We ran r2SCAN on NiAl [No. 62] and found that its density of states within about 0.2 eV of the Fermi level is 0.338 states/eV per atom.
When Li2Lu [Fd-3m] is calculated with WC, the bulk modulus is 29 GPa.